Simulation summary

Within r²SCAN, WCoPt (Imm2) (+2% [010] uniaxial strain, lateral dimensions fixed) is found to have a min. optical phonon freq. at Γ (imag. as negative) of 113.0 cm^-1.
Mg4ZnS2Se3 (Imm2) ((001) biaxial strain, ε_∥ = +1.5%, ε_⊥ = 0) was studied in PBEsol, where its min. optical phonon freq. at Γ (imag. as negative) equals 51.90 cm^-1, its mean high-frequency relative permittivity equals 4.927 and its directionally averaged long-wavelength refractive index equals 2.220.
Within r²SCAN, ScBiS2 (C2/c) is found to have a min. optical phonon freq. at Γ (imag. as negative) of 11.38 cm^-1.
Within HSE06, LiZrAsO5 (C2/c) is found to have a min. optical phonon freq. at Γ (imag. as negative) of -134.9 cm^-1.
Within PBEsol, ScZrTi2P2 (I4mm) is found to have a min. optical phonon freq. at Γ (imag. as negative) of 167.9 cm^-1.
Within PET-MAD-S 1.6 (machine-learned potential), ZnPtSn (F-43m) is found to have a min. optical phonon freq. at Γ (imag. as negative) of 134.2 cm^-1.
Within PET-MAD-S 1.6 (machine-learned potential), Mg2Cd5STe6 (R3m) (-1.2% isotropic strain within the (0001) plane) is found to have a min. optical phonon freq. at Γ (imag. as negative) of 15.37 cm^-1.
Within PBEsol, Rh2Ni3 (Immm) ((100) biaxial strain, ε_∥ = -1.5%, ε_⊥ = 0) is found to have a min. optical phonon freq. at Γ (imag. as negative) of 107.9 cm^-1.
ScZrRhCu (F-43m) (at p = 6 GPa) was studied in PBEsol, where its min. optical phonon freq. at Γ (imag. as negative) equals 103.3 cm^-1.
Within PBEsol, Mg2Cd3Se2Te3 (Imm2) (at p = 2 GPa) is found to have a min. optical phonon freq. at Γ (imag. as negative) of 26.08 cm^-1.
Al5P3As2 (I-4m2) was studied in GFN1-xTB (tight binding), where its min. optical phonon freq. at Γ (imag. as negative) equals 63.72 cm^-1.
Li2YAlSeS3 (Pm) was studied in PBEsol, where its min. optical phonon freq. at Γ (imag. as negative) equals 82.85 cm^-1, its mean high-frequency relative permittivity equals 6.672 and its directionally averaged long-wavelength refractive index equals 2.583.